Task: estimate the r2SCAN+rVV10 result for the reaction Hf(MeCp)2Me(OMe) → C14H19HfO* + H* (by C-H scission; Hf(MeCp)2Me(OMe) = methoxo(methyl)bis(methylcyclopentadienyl)hafnium) at a full inhibitor layer of ethanol (bound by EtOH → C2H5O* + ½ H2; 5.7 per nm²) on bare Ru(0001) (1.57 nm² cell) (remark: an unconfirmed saddle).
Answer: Bader net atomic charge of the reacting Ru at the saddle point 0.09 e, Bader net atomic charge of the reacting C at the saddle point -0.14 e and Bader net atomic charge of the reacting H at the saddle point -0.06 e